When VCsN2 [Fd-3m] is calculated with HSE06, the calculated direct band gap is 1.28 eV and the bandgap calculated with spin–orbit coupling (SOC) is 1.25 eV.

When LaIrCu4 [Cmmm] is calculated with r2SCAN, the mean atoms-in-molecules (AIM) charge on La is 1.56 e, the mean atoms-in-molecules (AIM) charge on Ir is -1.04 e and the mean atoms-in-molecules (AIM) charge on Cu is -0.13 e.

We ran r2SCAN on TeSO4 [Cc] and found that its mean Te Bader volume is 16.8 Å^3, its mean S Bader volume is 12.6 Å^3 and its mean O Bader volume is 15.3 Å^3.

When Sc2Se3 [C2/c] is calculated with r2SCAN, the first-neighbor distance r(Sc–Se) is 2.66 angstrom.

When NiSiAsP2 [Cm] is calculated with r2SCAN, the Drude plasma frequency is 4.15 eV, the rms electron group velocity at EF is 6.21 ×10⁵ m/s, the resistivity–mean free path product (ρλ) is 18.8 ×10⁻¹⁶ Ω m², the lowest free-carrier plasma energy is 3.80 eV, the maximum plasma frequency is 4.69 eV and the ρ × λ (best axis) is 14.8 ×10⁻¹⁶ Ω m².

When Sc2BiK3Se6 [C2/m] is calculated with r2SCAN+rVV10, the splitting of the top two valence bands is 0.15 eV.

We ran r2SCAN on AlPt8La3 [R3m] and found that its density of states at the Fermi level is 0.62 per eV per atom.

We ran r2SCAN on Heusler InCu2Sm and found that its real relative permittivity (n² − k²) at 633 nm is 6.0 and its imaginary part of the dielectric function at 633 nm is 17.

When Pt5Sc [Cmmm] is calculated with r2SCAN, the density of states at the Fermi level is 0.95 per eV per atom.

We ran HSE06 on CrMg6S8 [Fm-3m] and found that its calculated Eg is 0.00 eV.

We ran r2SCAN+rVV10 on C3H6KNO5 [P2_1/c] and found that its mean atoms-in-molecules (AIM) charge on K is 0.89 e, its mean atoms-in-molecules (AIM) charge on C is 1.08 e, its mean atoms-in-molecules (AIM) charge on O is -1.18 e, its mean atoms-in-molecules (AIM) charge on N is -0.76 e and its mean atoms-in-molecules (AIM) charge on H is 0.42 e.

When AgAcS2 [P-42_1m] is calculated with HSE06, the calculated direct band gap is 2.22 eV, the bandgap calculated with spin–orbit coupling (SOC) is 2.22 eV and the calculated smallest direct gap including spin–orbit coupling (SOC) is 2.22 eV.